First-principles data

HSE06 ΔSCF on r2SCAN+rVV10 geometries predicts that an N atom (in a molecule with no bond to the surface; bonded to N and C; accepting an H bond from O) of intact adsorbed benzotriazole on am-SiO2 with a surface OH concentration of 4.1 per nm² (surface coverage 0.69 nm⁻²) (remark: not checked against measurements; one small patch, and a learned potential made the glass; the surface is metastable, as it has a lower form) has a core-level N 1s binding-energy shift (relative to N bonded to N and C in gaseous benzotriazole) of 0.28 eV.